DFT results

Calculations on the gas-phase reaction VFCl3 → VCl3 + F with r2SCAN-D4//PBE0-D3(BJ) yield a bond dissociation enthalpy at 298 K of 479.1 kJ/mol.

Calculations on the gas-phase reaction BCl2 → BCl + Cl with ωB97M(2)//PBE0-D3(BJ) (remark: not checked against measurements) yield a bond dissociation enthalpy at 298 K of 337.0 kJ/mol.

With PBE0-D3(BJ), we obtain for the gas-phase reaction TaBr5 → TaBr4 + Br a bond dissociation enthalpy at 298 K of 274.0 kJ/mol and a reaction entropy at 298 K and 1 bar of 145 J/(mol K).

With ωB97M-V//PBE0-D3(BJ), we obtain for the gas-phase reaction AgCl(py) → AgCl + pyridine (py: pyridine) (remark: not checked against measurements) a bond dissociation enthalpy at 298 K of 123.9 kJ/mol, a Gibbs energy of reaction at 298 K and 1 bar of 80 kJ/mol, a Gibbs energy of reaction at 500 K and 1 bar of 48 kJ/mol and a Gibbs energy of reaction at 700 K and 1 bar of 17 kJ/mol.

With PBE0-D3(BJ), we obtain for the gas-phase reaction Si(NSi2H6)(OMe)3 → Si(OMe)3 + NSi2H6 (NSi2H6: disilylamido) (remark: not checked against measurements) a bond dissociation enthalpy at 298 K of 494.2 kJ/mol and a reaction entropy at 298 K and 1 bar of 205 J/(mol K).

With ωB97M-V//PBE0-D3(BJ), we obtain for the gas-phase reaction SiMe3(NC4H8) → SiMe3 + NC4H8 (NC4H8: pyrrolidino) (remark: not checked against measurements) a bond dissociation enthalpy at 298 K of 399.2 kJ/mol, a Gibbs energy of reaction at 298 K and 1 bar of 345 kJ/mol, a Gibbs energy of reaction at 500 K and 1 bar of 305 kJ/mol and a Gibbs energy of reaction at 700 K and 1 bar of 266 kJ/mol.

With CCSD(T)//PBE0-D3(BJ), we obtain for the gas-phase reaction InCl3(NH3) → InCl3 + NH3 a bond dissociation enthalpy at 298 K of 119.5 kJ/mol.

Calculations on the gas-phase reaction InFCl2 → InFCl + Cl with PBE0-D3(BJ) (remark: not checked against measurements) yield a bond dissociation enthalpy at 298 K of 349.4 kJ/mol and a reaction entropy at 298 K and 1 bar of 136 J/(mol K).

Calculations on the gas-phase reaction TaCl4(NHMe) → TaCl4 + NHMe with PBE0-D3(BJ) (remark: not checked against measurements) yield a bond dissociation enthalpy at 298 K of 319.2 kJ/mol and a reaction entropy at 298 K and 1 bar of 172 J/(mol K).

Calculations on the gas-phase reaction ZrF4(AsH3) → ZrF4 + AsH3 with PBE0-D3(BJ) (remark: not checked against measurements) yield a bond dissociation enthalpy at 298 K of 27.4 kJ/mol and a reaction entropy at 298 K and 1 bar of 122 J/(mol K).

With r2SCAN-D4//PBE0-D3(BJ), we obtain for the gas-phase reaction Ge(SH)4 → Ge(SH)3 + SH (remark: not checked against measurements) a bond dissociation enthalpy at 298 K of 285.1 kJ/mol.

With PBE0-D3(BJ), we obtain for the gas-phase reaction Cu(nacnac)(PH3) → Cu(nacnac) + PH3 (nacnac: N,N'-dimethyl-2,4-pentanediiminato) (remark: this method missed its lab check) a bond dissociation enthalpy at 298 K of 111.5 kJ/mol and a reaction entropy at 298 K and 1 bar of 128 J/(mol K).

With ωB97M(2)//PBE0-D3(BJ), we obtain for the gas-phase reaction Ir(thd)(CO)2 → Ir(CO)2 + thd (thd: 2,2,6,6-tetramethyl-3,5-heptanedionato) (remark: not checked against measurements; spin-orbit coupling is treated only roughly) a bond dissociation enthalpy at 298 K of 470.4 kJ/mol.

Calculations on the gas-phase reaction AgCl(NMe3) → AgCl + NMe3 with PBE0-D3(BJ) (remark: not checked against measurements) yield a bond dissociation enthalpy at 298 K of 126.9 kJ/mol and a reaction entropy at 298 K and 1 bar of 152 J/(mol K).

Calculations on the gas-phase reaction ZrEt(OMe)3 → Zr(OMe)3 + Et with ωB97M-V//PBE0-D3(BJ) (remark: not checked against measurements) yield a bond dissociation enthalpy at 298 K of 275.6 kJ/mol, a Gibbs energy of reaction at 298 K and 1 bar of 219 kJ/mol, a Gibbs energy of reaction at 500 K and 1 bar of 179 kJ/mol and a Gibbs energy of reaction at 700 K and 1 bar of 139 kJ/mol.

Calculations on the gas-phase reaction TaCl4(O2CH) → TaCl4 + O2CH with PBE0-D3(BJ) (remark: not checked against measurements) yield a bond dissociation enthalpy at 298 K of 381.5 kJ/mol and a reaction entropy at 298 K and 1 bar of 195 J/(mol K).

Calculations on the gas-phase reaction Ti(NEt2)(OMe)3 → Ti(NEt2)(OMe)2 + OMe with ωB97M-V//PBE0-D3(BJ) (remark: not checked against measurements; unsure, as CCSD(T) disagrees) yield a bond dissociation enthalpy at 298 K of 381.3 kJ/mol, a Gibbs energy of reaction at 298 K and 1 bar of 330 kJ/mol, a Gibbs energy of reaction at 500 K and 1 bar of 292 kJ/mol and a Gibbs energy of reaction at 700 K and 1 bar of 255 kJ/mol.

With r2SCAN-D4//PBE0-D3(BJ), we obtain for the gas-phase reaction AgBr → Ag + Br a bond dissociation enthalpy at 298 K of 276.6 kJ/mol.

With PBE0-D3(BJ), we obtain for the gas-phase reaction Fe(dmp)2 → Fe(dmp) + dmp (dmp: 3-dimethylaminopropyl) (remark: not checked against measurements; a ground state's spin is unsure) a bond dissociation enthalpy at 298 K of 322.0 kJ/mol and a reaction entropy at 298 K and 1 bar of 222 J/(mol K).

Calculations on the gas-phase reaction TiF4(NH3) → TiF4 + NH3 with ωB97M-V//PBE0-D3(BJ) (remark: not checked against measurements) yield a bond dissociation enthalpy at 298 K of 73.1 kJ/mol, a Gibbs energy of reaction at 298 K and 1 bar of 35 kJ/mol, a Gibbs energy of reaction at 500 K and 1 bar of 8 kJ/mol and a Gibbs energy of reaction at 700 K and 1 bar of -18 kJ/mol.

Calculations on the gas-phase reaction AlBr → Al + Br with ωB97M-V//PBE0-D3(BJ) (remark: not checked against measurements) yield a bond dissociation enthalpy at 298 K of 439.8 kJ/mol, a Gibbs energy of reaction at 298 K and 1 bar of 410 kJ/mol, a Gibbs energy of reaction at 500 K and 1 bar of 390 kJ/mol and a Gibbs energy of reaction at 700 K and 1 bar of 369 kJ/mol.

With ωB97M(2)//PBE0-D3(BJ), we obtain for the gas-phase reaction SnHBr3 → SnHBr2 + Br a bond dissociation enthalpy at 298 K of 312.3 kJ/mol.

Calculations on the gas-phase reaction Zn(allyl)Cl → ZnCl + allyl with ωB97M(2)//PBE0-D3(BJ) (remark: not checked against measurements) yield a bond dissociation enthalpy at 298 K of 248.2 kJ/mol.

Calculations on the gas-phase reaction GeF4(PH3) → GeF4 + PH3 with PBE0-D3(BJ) (remark: not checked against measurements) yield a bond dissociation enthalpy at 298 K of 13.3 kJ/mol and a reaction entropy at 298 K and 1 bar of 122 J/(mol K).

With ωB97M(2)//PBE0-D3(BJ), we obtain for the gas-phase reaction SiCl2(AsH3) → SiCl2 + AsH3 (remark: not checked against measurements) a bond dissociation enthalpy at 298 K of 18.3 kJ/mol.

Calculations on the gas-phase reaction Ti(MeCp)(OH)3 → Ti(MeCp)(OH)2 + OH with ωB97M-V//PBE0-D3(BJ) (remark: not checked against measurements) yield a bond dissociation enthalpy at 298 K of 379.3 kJ/mol, a Gibbs energy of reaction at 298 K and 1 bar of 333 kJ/mol, a Gibbs energy of reaction at 500 K and 1 bar of 301 kJ/mol and a Gibbs energy of reaction at 700 K and 1 bar of 270 kJ/mol.

Calculations on the gas-phase reaction Cu(dmap) → Cu + dmap (dmap: 1-dimethylamino-2-propoxo) with r2SCAN-D4//PBE0-D3(BJ) (remark: not checked against measurements) yield a bond dissociation enthalpy at 298 K of 279.6 kJ/mol.

With r2SCAN-D4//PBE0-D3(BJ), we obtain for the gas-phase reaction Ta(SiH3)Cl4 → TaCl4 + SiH3 (remark: not checked against measurements) a bond dissociation enthalpy at 298 K of 176.7 kJ/mol.

With CCSD(T)//PBE0-D3(BJ), we obtain for the gas-phase reaction SiF4 → SiF3 + F a bond dissociation enthalpy at 298 K of 686.8 kJ/mol.

Calculations on the gas-phase reaction Ti(SiCl3)(NMe2)3 → Ti(NMe2)3 + SiCl3 with r2SCAN-D4//PBE0-D3(BJ) (remark: not checked against measurements) yield a bond dissociation enthalpy at 298 K of 281.6 kJ/mol.

Calculations on the gas-phase reaction NbF5(NCMe) → NbF5 + MeCN (NCMe: acetonitrile) with r2SCAN-D4//PBE0-D3(BJ) (remark: not checked against measurements) yield a bond dissociation enthalpy at 298 K of 78.9 kJ/mol.

Calculations on the gas-phase reaction Mo(SiH3)F5 → MoF5 + SiH3 with ωB97M(2)//PBE0-D3(BJ) (remark: not checked against measurements) yield a bond dissociation enthalpy at 298 K of 102.8 kJ/mol.